When an ordered monolayer of the phosphonic acid C8H19O3P (R-PO(OH)2 → RPO3H* + ½ H2, R = octyl) on clean Ni(111) (4.81 molecules per nm², 1 per cell) is calculated with rev-vdW-DF2 (remark: not checked against measurements; uncertain by about 0.2 μB), the adsorption-induced change in the spin magnetic moment of the ferromagnetic slab is 0.2 μB per molecule. We ran BEEF-vdW on rev-vdW-DF2 geometries on an ordered monolayer of the phosphonic acid C6H6F9O3P (R-PO(OH)2 → RPO3H* + ½ H2, R = 1H,1H,2H,2H-perfluorohexyl) on clean Co(0001) (3.17 molecules per nm², 1 per cell) (remark: not checked against measurements; uncertain by about 0.2 μB) and found that its adsorption-induced change in the spin magnetic moment of the ferromagnetic slab is 0.1 μB per molecule.